According to r2SCAN meta-GGA, a Zn atom (bonded to 4 O; 2.74 Å from the defect) at an O vacancy (charge +2; the missing O was bonded to 1 In, 1 Ga and 2 Zn; nearest metals Ga at 2.2 Å, In at 2.4 Å, Zn at 2.7 Å, Zn at 2.9 Å and Ga at 3.3 Å) in a-InGaZnO₄ (cooling rate 270 K/ps) (remark: such values missed their lab check; a learned potential made the glass) has a C_Q (e²qQ/h) of ⁶⁷Zn of -30.3 MHz and an EFG asymmetry parameter η of 0.81.